LDA (VWN) gives IrCo2RuSi4 in Pmmm a calculated bandgap of 0.00 eV. HSE predicts that the strontium gold arsenide SrAuAs in P-6m2, hexagonal (+2.4% biaxial strain parallel to (0001)) has an electronic density of states near the Fermi level (within about 0.2 eV) of 0.030 states/eV per atom. GGA-PBEsol predicts that intermetallic Pt$_{4}$Al$_{5}$In in Cm, monoclinic has an electronic density of states near the Fermi level (within about 0.2 eV) of 0.178 states/eV per atom. GGA-PBEsol gives intermetallic BaIrPb in P4/nmm, tetragonal a reflectance R at λ = 589 nm of 48.80 %, an index of refraction at 589 nm of 2.522, a k at 589 nm of 2.702, an index of refraction at 193 nm of 1.228 and a k at 193 nm of 1.932. GGA-PBEsol predicts that Mo$_{2}$CAs in Pmm2, orthorhombic has an electronic density of states near the Fermi level (within about 0.4 eV) of 0.477 states/eV per atom. r²SCAN gives the cadmium mercury telluride Cd$_{6}$HgTe$_{7}$ in R3m, rhombohedral a ΔH$_{f}$ of -0.51 eV/atom. r²SCAN gives MgHg2S2Se in I4mm (remark: doubtful) a ΔH$_{f}$ of -0.54 eV/atom. PET-MAD-S 1.6 (machine-learned potential) gives PbSiGe6 in I-4 a volume per atom of 24.6 A^3/atom. r²SCAN predicts that ScSH in P-6m2, hexagonal has a calculated E$_{g}$ (direct) of 1.228 eV. GGA-PBEsol predicts that Ge5SnS5Se in P3m1 (-3% biaxial strain in the (10-10) plane) (remark: doubtful: the cells may differ in a second way, such as a distortion that only some of them made, so their differences needn't come from the stated change) has an E$_{strain}$ of 6.920 meV/atom and an avg. in-plane stress (+ = tension) of -2.599 GPa. r²SCAN gives the indium manganese gallium chloride InMnGaCl$_{6}$ in P312, trigonal (alternating spin-up and spin-down (10-11) planes) a calculated bandgap of 2.18 eV. HSE06+D3(BJ) predicts that V$_{3}$ZrS$_{3}$Se$_{5}$ in Cm, monoclinic has a net magnetic moment μ of 0.30 Bohr magnetons per atom.